Simulation summary

1. α-cristobalite SiO2(101) surface with 4.9 single silanol groups per nm², loss peak (mostly the bend of OH bonded to Hf and Si) in the infrared difference spectrum (after less before, reacting groups only, field normal to the surface, 20 cm-1 line width) of the step O-HfCl3* + Me2NNH2 → O-HfCl2(NHNMe2)* + HCl (earlier: HfCl4 binds at O-H and loses Cl as HCl), A_cell = 1.6 nm²: r2SCAN+rVV10 (remark: such values missed their lab check in r2SCAN+rVV10; the product may have lower forms) harmonic normal-mode frequency 1136 1/cm